Computed values

[r2SCAN on HSE06 geometries] monoclinic HfO2 (P21/c), W–La defect pair (WHf–LaHf), charge -2, spin 3/2, about C1 symmetry, nucleus: O with 3 Hf at 2.03 to 2.13 Å, 2.86 Å from the atom with the most spin (remark: in a test radical the isotropic part was over 25% off the all-electron value): isotropic hyperfine interaction with the oxygen-17 nucleus = -8.10 MHz, A_dip(¹⁷O) (A∥ = A_iso + 2A_dip) = -1.40 MHz
[r2SCAN+rVV10] one Ca atom on free-standing monolayer 1T-TiS2 with one S vacancy in the upper face (remark: not checked against measurements): E_a for penetration of the sheet from above, from the landing site = 2.17 eV, bottom-to-top penetration barrier (E_b) from the as-landed adsorbed state = 2.69 eV
[PBEsol ΔSCF on r2SCAN geometries] monoclinic ZrO2 (P21/c), Ga–Ga defect pair (GaZr–GaZr), charge 0, atom: O with 1 O at 1.50 Å, 1 Ga at 1.91 Å and 1 Zr at 2.78 Å, 1.9 Å from the defect (remark: such values missed their lab check): O 1s binding energy shift with respect to the corresponding site in the pristine bulk = 2.16 eV, O 1s XPS chemical shift vs. the mean of all oxygen sites in the defect-free crystal = 1.93 eV
[LAK on r2SCAN geometries] amorphous In-Ga-Zn oxide (In:Ga:Zn = 1:3:6), Zn atom (bonded to 4 O; 3.31 Å from the defect) at an O vacancy (charge 0; the missing O was bonded to 1 Ga and 3 Zn; nearest metals Zn at 1.4 Å, Ga at 1.6 Å, Zn at 2.4 Å, Zn at 2.6 Å and Zn at 3.3 Å) (remark: such values missed their lab check; a learned potential made the glass; includes a lasting rearrangement of the glass): QCC C_Q for Zn-67 = 32.9 MHz
[ωB97M-V/SMD//B3LYP-D4] the aqueous cleavage of the Cd-S bond of Cd(OH)(H2O)2-SH (a cluster model of CdS) by HF, 3 further explicit waters, etchant at 1 mol/L, a path on which the metal first binds the new group (remark: this method missed its lab check; includes the metal's uptake of water; the metal may hold too few waters): E_el(reactant complex) − E_el(separated reactants) = -105.4 kJ/mol, electronic energy of the first transition state (Cd-F bond formation) relative to the separated reactants = -99.1 kJ/mol, electronic energy change from separated reactants to the intermediate in which the metal has gained a ligand other than water and the bond is still intact = -115.7 kJ/mol, electronic energy of TS2 (Cd-S bond cleavage) relative to the separated reactants = -49.9 kJ/mol, electronic energy of the post-reactive complex measured from the reactants at infinite separation = -49.9 kJ/mol
[r2SCAN] amorphous In-Ga-Zn oxide (In:Ga:Zn = 1:1:4), Zn atom (bonded to 4 O; 3.48 Å from the defect) at an O vacancy (charge 0; the missing O was bonded to 1 In and 2 Zn; nearest metals Zn at 1.6 Å, Zn at 1.7 Å, In at 1.8 Å, Zn at 2.8 Å and In at 3.0 Å) (remark: such values missed their lab check; a learned potential made the glass): QCC C_Q for Zn-67 = 14.9 MHz, asymmetry η_Q of the quadrupole coupling tensor = 0.50
[HSE06] a P vacancy near the interface of pseudomorphic In0.5Ga0.5As on InP(001), 8.2 Å into the InP from interface 1, at a site bonded to 4 In (remark: one site in one model; one charge is only metastable; this method missed its lab check; includes rebonding): mass-weighted structural difference between the equilibrium geometries in charge states +1 and -1 = 17.5 amu^½ Å
[r2SCAN molecular dynamics] initially bare TiN(100), after adding 8.4 Cl per nm², one impact of a neutral 50 eV Ar atom, incident along the normal, aimed at a point 0.1 Å from the highest atom, which is Cl, on a line that passes 0.10 Å from Cl 2.2 Å above the top and 0.10 Å from Ti at the top, slab at 0 K, at the moment of the greatest force on the projectile (remark: one trajectory, not a mean): F_net on the projectile = 75.6 eV/Å, distance from the impinging particle to its closest chlorine neighbor = 1.33 Å, projectile position along the inward surface normal, with the highest host atom as zero = -3.30 Å, kinetic energy E_kin of the bombarding particle = 14.98 eV
[r2SCAN+rVV10] non-crystalline Si3N4 with areal densities of 4.3 fluorine atoms/nm² and 4.3 NH groups/nm², etch step (*N)2(*NH)SiF + HF(g) + NH3(g) → (*N)2SiF2···*NH2 + NH3(g) (HF adding across the Si-N back bond (to *NH), with NH3 as the proton's relay), at the Si that starts bonded to F at 1.59, N at 1.69, N at 1.80 and N at 1.84 Å, 1.16 nm² cell (remark: this method missed its lab check on barriers; its edge-sharing tetrahedra may be unusually reactive; one patch of a glass that a learned potential made; one site of one small amorphous model; other bonds change too; the surface is metastable, as it has a lower form): ΔE‡ relative to the adsorbed reactants = 0.50 eV, TS energy relative to isolated reactants = -0.97 eV, energy barrier for the back reaction from the adsorbed product complex = 2.67 eV, overall energy barrier (largest increase from any state to a subsequent one, including desorption) = 0.72 eV
[LDA] ZrSSe(S-Zr-Se)/GaSe in AbbA CaB stacking, ZrSSe on top and its atoms listed from the bottom, sites lettered from the bottom, anions in capitals, strained to a common lattice (remark: not checked against measurements): VBM energy with the top-side vacuum level set to zero = -5.978 eV, energy of the conduction band bottom with the top-side vacuum level set to zero = -5.471 eV
[G0W0@ωB97X-D3(BJ)//ωB97X-D3(BJ)] gaseous SiF2(OtBu), name: (tert-butoxo)difluorosilicon (remark: not checked against measurements): binding energy of occupied level 1, counted from the highest, with levels of like energy grouped = 9.3 eV, binding energy of occupied level 2, counted from the highest, with levels of like energy grouped = 11.4 eV, binding energy of occupied level 3, counted from the highest, with levels of like energy grouped = 11.9 eV, binding energy of occupied level 4, counted from the highest, with levels of like energy grouped = 13.2 eV, binding energy of occupied level 5, counted from the highest, with levels of like energy grouped = 13.3 eV, binding energy of occupied level 6, counted from the highest, with levels of like energy grouped = 13.6 eV
[ωB97M-V/SMD//B3LYP-D4] aqueous-phase Si–O bond breaking by H3PO4 in the Si(OH)3-OCH3 cluster modelling deposited SiO2, 3 further explicit waters, etchant at 1 mol/L, associative path (remark: this method missed its lab check): G(reactant complex) − G(separated reactants) at 25 °C = 8.7 kJ/mol, ΔG(INT1, adduct) at 25 °C relative to separated reactants = 51.7 kJ/mol, free energy of the hydrogen-transfer transition state TS2 with respect to the isolated reactants at 25 °C = 66.8 kJ/mol, ΔG(IM2) relative to isolated reactants (adduct, T = 25 °C) = 48.2 kJ/mol, relative Gibbs energy of the post-reaction complex (25 °C, separated reactants as zero) = 10.8 kJ/mol
[HSE06] cubic MgO (Fm-3m), vacancy–Sc defect pair (VMg–ScMg), charge 0, spin 1/2, about Cs symmetry, nucleus: Sc with 6 O at 2.03 to 2.18 Å, part of the defect, 4.59 Å from the atom with the most spin (remark: transition-metal guests' couplings missed their lab check; HSE06, which gave the structure, may spread the hole too far): isotropic component of the ⁴⁵Sc hyperfine interaction = -0.19 MHz, axial anisotropic part b of the scandium-45 hyperfine tensor (A∥ = a + 2b) = 0.18 MHz
[r2SCAN] a-In-Zn-O (cation ratio In:Zn = 1:2), O atom (bonded to 4 Zn at 1.91 to 2.07 Å), defect-free, quenched sample 6 (remark: such values missed their lab check; a learned potential made the glass): nuclear quadrupole coupling constant C_Q of ¹⁷O = 2.04 MHz, asymmetry η_Q of the quadrupole coupling tensor = 0.38
[r2SCAN] 2H-MoS2 (P63/mmc), O on S's site next to P on S's site, 2H polytype, at the measured lattice, charge -1, C3v symmetry, atom: the defect's P, with 3 Mo and 1 O as neighbours: Einstein frequency along the stiffest axis (all other atoms fixed) = 385 cm⁻¹, Einstein wavenumber along the intermediate principal axis (all other atoms fixed) = 297 cm⁻¹, ν̃_E (softest axis, all other atoms fixed) = 294 cm⁻¹
[r2SCAN with HSE06 band edges] monoclinic ordered In0.125Al0.875N (Cm), Pd dopant on an In site (PdIn), an ordered alloy, with chemical potentials relative to the elements of -1.53 eV for Pd and 0 eV for In (remark: an unsure finite-size correction; not checked against measurements): formation energy in the -3 charge state with the Fermi level at the valence band maximum = 15.90 eV
[r2SCAN ΔSCF on r2SCAN+rVV10 geometries] bare (0001)-oriented titanium surface, Cl atom (in Cl4W; bonded to W, and to 2 Ti of the surface; one of 4 alike) of the adsorbed product of the step WCl5 → WCl4* + Cl*, coverage 0.84 per nm² (remark: its lab check passed, but had no case like this; the product may have lower forms): BE(Cl 2p3/2) relative to the Fermi edge with single-line experimental calibration = 199.73 eV
[r2SCAN] amorphous Ga-Zn oxide (Ga:Zn = 1:2), Zn atom (bonded to 4 O; 3.91 Å from the defect) (the lower in coupling of 2 such) at an O vacancy (charge +2; the missing O was bonded to 1 Ga and 3 Zn; nearest metals Ga at 2.1 Å, Zn at 2.3 Å, Zn at 2.4 Å, Zn at 2.5 Å and Zn at 3.2 Å) (remark: such values missed their lab check; a learned potential made the glass): QCC C_Q for Zn-67 = -9.2 MHz, asymmetry η_Q of the quadrupole coupling tensor = 0.24
[HSE06-D3(BJ) on r2SCAN+rVV10 geometries] single Br atom on free-standing 1L h-BN with a 5-7-7-5 Stone–Wales defect, the relaxed defect's two sides differ, and one is called the upper, at the transition state for passing through (remark: bonds of the sheet break open; new bonds form within the sheet; the guest pulls one of the sheet's atoms from its place; the atom heals the defect): M_tot (spin) = 1 Bohr magnetons, theoretical E_gap(Γ) for a sheet supercell of 72 atoms = 3.54 eV
[r2SCAN] Si (Fd-3m), ordered substitutional alloy with Te occupying 1/16 of the Si sites, neutral Si15Te cell of symmetry R3m, in shear on (111) along [11-2], other stresses relaxed (remark: the cell distorts with no load, and only one orientation of that was followed; a metastable form, as the cell has a lower one with no load): bond length d of the most stretched Si–Si pair at a shear strain of 0% = 2.357 Å, bond length d of the most stretched Si–Si pair at a shear strain of 1.4% = 2.361 Å, bond length d of the most stretched Si–Si pair at a shear strain of 3.5% = 2.367 Å, bond length d of the most stretched Si–Si pair at a shear strain of 7% = 2.376 Å, bond length d of the most stretched Si–Si pair at a shear strain of 8.8% = 2.381 Å, bond length d of the most stretched Si–Si pair at a shear strain of 9.6% = 2.383 Å
[r2SCAN+rVV10//rev-vdW-DF2] elementary step AlH3I* → AlH3* + I* on the Al/Cu-terminated θ-CuAl2(101) surface (remark: this method puts whole depositions too far uphill): reaction energy E_rxn, non-interacting separate adsorbates = -0.31 eV
[r2SCAN] rhombohedral perovskite LaAlO3, vanadium dopant on an Al site: r_min(V–O), charge state q = -1 = 2.03 Å, vanadium displacement from the lattice site in the -1 charge state = 0.00 Å
[r2SCAN] amorphous InGaZnO_x (In/Ga/Zn molar ratio 5/1/6), Zn atom (bonded to 4 O at 1.94 to 2.05 Å), defect-free, quenched sample 7 (remark: such values missed their lab check; a learned potential made the glass): QCC C_Q for Zn-67 = 29.4 MHz, asymmetry η_Q of the quadrupole coupling tensor = 0.10
[LDA] B3-type AlN with cation-site occupancies of 8.33% Zn and 8.33% Sn, stress-free, one quasi-random Al40Zn4Sn4N48 cell (remark: not checked against measurements): energy relative to the wurtzite phase = 17.0 meV per formula unit